Simulation summary

When C8H4Cl2N2 (space group C2/c) is calculated with rVV10 (remark: without LO-TO splitting), the highest phonon wavenumber at q = 0 (without LO–TO splitting) is 3108 cm⁻¹.

When LiAg2 (space group Fd-3m) is calculated with r²SCAN (remark: without LO-TO splitting), the highest phonon wavenumber at q = 0 (without LO–TO splitting) is 253 cm⁻¹.

When C8H4N2Se2 (space group P21/c) (at 1 gigapascals) is calculated with MACE-MPA-0+D3(BJ) (machine-learned potential) (remark: without LO-TO splitting), the highest phonon wavenumber at q = 0 (without LO–TO splitting) is 3152 cm⁻¹.

When Fe12Si5 (space group R32) is calculated with PET-OMat-S (machine-learned potential) (remark: without LO-TO splitting), the highest phonon wavenumber at q = 0 (without LO–TO splitting) is 435 cm⁻¹.

When Sr2Ca2Sb2Te (space group I4/mmm) is calculated with PBEsol (remark: without LO-TO splitting), the highest phonon wavenumber at q = 0 (without LO–TO splitting) is 350 cm⁻¹.

When SrBa3Ti4O12 (space group Amm2) is calculated with MACE-MPA-0+D3(BJ) (machine-learned potential) (remark: without LO-TO splitting), the highest phonon wavenumber at q = 0 (without LO–TO splitting) is 783 cm⁻¹.

We ran GFN1-xTB (tight binding) on CGe8Si3 (space group P3m1) (remark: without LO-TO splitting) and found that its highest phonon wavenumber at q = 0 (without LO–TO splitting) is 518 cm⁻¹.

When Ga3NAs2 (space group I-4m2) is calculated with PET-OMAD-S (machine-learned potential) (remark: without LO-TO splitting), the highest phonon wavenumber at q = 0 (without LO–TO splitting) is 436 cm⁻¹.